| formula | space group | functional | lowest Γ-point phonon frequency excluding acoustic modes (imaginary reported as negative) [cm⁻¹] |
|---|---|---|---|
| CN₂Ti₂Zr | I4mm, No. 107 | PET-OMat-S (machine-learned potential) | 187.6 |
| Ge3C | P3m1 | DFT (PBEsol) | 48.22 |
| CGa₂O | R3m, No. 160 | DFT (PBEsol) | 112.3 |
| ordered CdS₀.₂₅Se₀.₂₅Te₀.₅ | R3m, No. 160 | Stillinger-Weber (force field) | 41.76 |
| CN₂Ti₃ | P3̄m1, No. 164 | SevenNet-0 (machine-learned potential) | 140.8 |
| CoMnNiPd | Pmm2, No. 25 | MACE-MPA-0 (machine-learned potential) | 124.2 |
| PdNiGeSi | P21/m | PET-OMat-S (machine-learned potential) | 95.42 |
| LaVN2F2 | Imma | PET-MAD-S 1.6 (machine-learned potential) | 52.77 |